First-principles data

The reaction NH2* + MeSH → SMe* + NH3 (MeSH = methanethiol) on non-crystalline Si₃N₄ with 4.3 surface NH₂ and 4.3 surface NH per square nanometer (1.16 nm² cell) was studied in optB88-vdW//r2SCAN+rVV10 (remark: not checked against measurements; its edge-sharing tetrahedra may be unusually reactive; one patch of a glass that a learned potential made; the slab has a lower form), where its reaction energy (from the separated reactants to the adsorbed products) equals -0.68 eV, its reaction energy (from the separated reactants to the separated products) equals -0.10 eV and its desorption energy of the gaseous product equals 0.58 eV.

Within rev-vdW-DF2, the reaction CCHCHCO* + O* → CCCHCO* + OH* on W(110) (remark: not checked against measurements) is found to have a reaction energy (each species adsorbed separately) of 1.31 eV.

the cleavage of one H atom from adsorbed CH₃NH₂ to form CH₃NH* and H* on the Sc/Si termination of ScSi(010) (axes chosen so that c < a < b) was studied in r2SCAN+rVV10//rev-vdW-DF2 (remark: not checked against measurements; the program warned about an electronic state), where its reaction energy (each species adsorbed separately) equals -0.61 eV.

Within RPBE//rev-vdW-DF2, the surface reaction CH₂NH(a) → CHNH(a) + H(a) on the Si termination of hexagonal MoSi₂(10-11) (remark: not checked against measurements) is found to have a reaction energy (each species adsorbed separately) of 0.12 eV.

The reaction toluidine → C7H8N* + H* (by C-H scission; toluidine = p-toluidine) on bare Ru(0001) (1.01 nm² cell) was studied in r2SCAN+rVV10 (remark: not checked against measurements), where its reaction energy (from the separated reactants to the adsorbed products) equals -3.53 eV.

Within rev-vdW-DF2, the reaction HCOOH* + O* → HCOO* + OH* on Mo(110) precovered with 6.2 O per nm² (1.12 nm² cell) (remark: not checked against measurements; the layer rearranges into a higher form than its reference, and a lower one may exist) is found to have a reaction energy (each species adsorbed separately) of -0.35 eV.

Within optB88-vdW//rev-vdW-DF2, the reaction cyclo[CH(SiCl3)CHCHCHCH]* → (Cp)* + SiCl3* on Si-terminated MnP-type RhSi(011) (axes b < a < c) (remark: not checked against measurements) is found to have a reaction energy (each species adsorbed separately) of -0.31 eV.

Within r2SCAN+rVV10//rev-vdW-DF2, the reaction CH3NCH2* → CH3NCH* + H* on Al/Sc-terminated Al3Sc(111) (remark: not checked against measurements) is found to have a reaction energy (each species adsorbed separately) of 0.10 eV.

Within r2SCAN+rVV10//rev-vdW-DF2, the reaction Mo(HN(CH3)2)(N(CH3)2)N* → Mo(N(CH3)2)N* + HN(CH3)2* on Mo/N-terminated β-Mo2N(001) (remark: this method puts whole depositions too far uphill) is found to have a reaction energy (each species adsorbed separately) of -0.09 eV.

Within rev-vdW-DF2, the reaction CHNH* → CH* + NH* on Ni(111) (remark: not checked against measurements) is found to have a reaction energy (each species adsorbed separately) of -0.47 eV.

The reaction Si-O + HF → Si-F + H-O of one molecule with one Si-O bond in normal-density amorphous SiO₂ generated by bond switching (at one 1.63 Å bond picked as typical, with the attacked Si bonded to 4 O, and the leaving O to 2 Si at an angle of 130° to the bond) was studied in rev-vdW-DF2 on r2SCAN+rVV10 geometries (remark: the same calculation in r2SCAN+rVV10 missed its lab check on reaction energies; the glass is a bond-switching model), where its reaction energy (from the free gas and the empty glass, negative if favourable) equals -0.02 eV.

Within optB88-vdW//r2SCAN+rVV10, the reaction MoOCl4 → MoOCl3* + Cl* on a-Al₂O₃ slab with 7.2 surface OH per nm² (1.11 nm² cell) (remark: not checked against measurements; one patch of a glass that a learned potential made; the slab has a lower form) is found to have a reaction energy (from the separated reactants to the adsorbed products) of -1.27 eV.

the reaction W(N(CH3)2)* → W(CH3NCH2)* + H* on Si-terminated tetragonal WSi2(112) was studied in rev-vdW-DF2 (remark: this method puts whole depositions too far uphill), where its reaction energy (each species adsorbed separately) equals -0.13 eV.

The ligand transfer F* + Sn(acac)2 → acac* + SnF(acac), which hands acac to a top Al atom (originally bonded to 5 F) on α-AlF₃(01-12) (CN = 5 site) (1.92 nm² cell) was studied in RPBE//r2SCAN+rVV10 (remark: not checked against measurements), where its reaction energy (from the separated reactants to the separated products) equals -0.87 eV, its reaction energy (from the separated reactants to the adsorbed products, before desorption) equals -0.34 eV and its desorption energy of the gaseous product equals -0.53 eV.

Within optB88-vdW//rev-vdW-DF2, CH₂NH(a) → CHNH(a) + H(a) on the Ir(111) facet (remark: not checked against measurements) is found to have a reaction energy (each species adsorbed separately) of -0.18 eV.

CO₂* → CO* + O* on Rh(211) precovered with 15.0 O/nm² (1.07 nm² cell) was studied in optB88-vdW//rev-vdW-DF2 (remark: not checked against measurements; the surface itself rearranges; an adsorbed state may be short-lived; the search may have missed a lower arrangement of the layer), where its reaction energy (each species adsorbed separately) equals 2.10 eV.

Within optB88-vdW//rev-vdW-DF2, the surface reaction IrH(CO)₃_ads → Ir(CO)₃_ads + H_ads on IrAl(110), Al/Ir termination (remark: this method puts whole depositions too far uphill) is found to have a reaction energy (each species adsorbed separately) of -0.57 eV.

the reaction cyclo[CH(SiCl)CHCHCHCH]* → cyclo[CH(Si)CHCHCHCH]* + Cl* on Si-terminated Mo3Si(110) was studied in rev-vdW-DF2 (remark: not checked against measurements), where its reaction energy (each species adsorbed separately) equals 0.42 eV.

Within optB88-vdW//rev-vdW-DF2, the reaction CH3N(CH)CH* → CH3NCH* + CH* on Al/Rh-terminated RhAl(110) (remark: not checked against measurements) is found to have a reaction energy (each species adsorbed separately) of -0.20 eV.

Within RPBE//rev-vdW-DF2, the reaction AlCpCl2* → AlCl2* + (Cp)* on Al-terminated θ-CuAl2(001) (remark: this method puts whole depositions too far uphill) is found to have a reaction energy (each species adsorbed separately) of -0.03 eV.

Within r2SCAN+rVV10//rev-vdW-DF2, dissociation of adsorbed SiF₃I into SiF₃* and I* on Si-terminated NiSi₂(111) (remark: not checked against measurements) is found to have a reaction energy (each species adsorbed separately) of -1.16 eV.

Within rev-vdW-DF2, the reaction SiH3I* → SiH2I* + H* on Ni-terminated δ-Ni2Si(100) (axes b < a < c) (remark: not checked against measurements; a pose with a barely broken bond is lower) is found to have a reaction energy (each species adsorbed separately) of -0.29 eV.

the reaction Co(acac)* → Co* + acac* on Si-terminated CoSi2(111) (acac: acetylacetonate) was studied in r2SCAN+rVV10//rev-vdW-DF2 (remark: this method puts whole depositions too far uphill), where its reaction energy (each species adsorbed separately) equals -0.31 eV.

the reaction BN* → B* + N* on Al-terminated Al3Ta(110) was studied in optB88-vdW//rev-vdW-DF2 (remark: not checked against measurements), where its reaction energy (each species adsorbed separately) equals 1.43 eV.

Within optB88-vdW//rev-vdW-DF2, the elementary step SiH₃Br* → SiH₂Br* + H* on the Si-terminated (210) surface of TiSi (cell with b < c < a) (remark: not checked against measurements) is found to have a reaction energy (each species adsorbed separately) of 0.01 eV.

The reaction GeH3* → GeH2* + H* (decomposition of an adsorbed fragment; the group's H moves to a surface Si atom that is three or more bonds from its site, and its Ge atom bonds to a surface Si atom that is bonded to its site) at the two atoms of one dimer (Si-GeH3 and Si-H) on otherwise clean Si(001)-2×1 with one C atom in the nearest like top site not bonded to the site (2.36 nm² cell) was studied in r2SCAN+rVV10 (remark: not checked against measurements; a bare dimer is flat rather than buckled in some state), where its reaction energy equals -0.09 eV and its reaction energy (to the product, at the best site found) equals -0.98 eV.

Within r2SCAN+rVV10, the etch step F2(g) → F (on a further Si and a further Si) + F (on a further Si), with the surface's Si-Si parted (the first reaction of F2 near the Si-Ge back bond of (*Ge)(*Si)(*SiH)SiH; Ge in place of one of the site's Si neighbours) on mono-H-terminated Si(100)-(2×1) (one H bonded to each dimer atom) (1.18 nm² cell) (remark: not checked against measurements) is found to have a reaction energy (from the separated reactants to the product) of -5.62 eV.

the reaction CH3CH2CH3* → CH3CHCH3* + H* on Si-terminated C54-TiSi2(111) was studied in r2SCAN+rVV10//rev-vdW-DF2 (remark: not checked against measurements), where its reaction energy (each species adsorbed separately) equals 0.06 eV.

the reaction Co(iPr-amd)2* → Co(iPr-amd)* + iPr-amd* on Al/Co-terminated CoAl(110) (iPr-amd: N,N'-diisopropylacetamidinate) was studied in RPBE//rev-vdW-DF2 (remark: this method puts whole depositions too far uphill; the program warned about an electronic state; may be bound too weakly, as this method favours another spin), where its reaction energy (each species adsorbed separately) equals -0.94 eV.

Within rev-vdW-DF2, AlHI₂(a) → AlHI(a) + I(a) on the Cu(111) facet (remark: this method puts whole depositions too far uphill; an adsorbate has partly split) is found to have a reaction energy (each species adsorbed separately) of 0.02 eV.

The reaction O-H* + HfCl4 → O-HfCl3* + HCl at a full inhibitor layer of (dimethylamino)trimethylsilane (bound by SiMe3(NMe2) + H* → SiC3H9* + C2H7N; 2.7 per nm²), less one molecule per cell, on amorphous WO₃ slab with a surface OH density of 4.1 per nm², modeling the native oxide on tungsten (1.46 nm² cell) was studied in HSE06-D3(BJ)//r2SCAN+rVV10 (remark: not checked against measurements; one patch of a glass that a learned potential made), where its reaction energy (from the separated reactants to the separated products) equals 0.13 eV.

Within r2SCAN+rVV10, the reaction O-H* + HfCl4 → O-HfCl3* + HCl on wurtzite CoO(0001) with 5.7 bridging OH per nm² (a model of cobalt's native oxide) (1.40 nm² cell) (remark: not checked against measurements; other bonds change too) is found to have a reaction energy (from the separated reactants to the adsorbed products) of -2.25 eV, a reaction energy (from the separated reactants to the separated products) of -1.85 eV and a desorption energy of the gaseous product of 0.40 eV.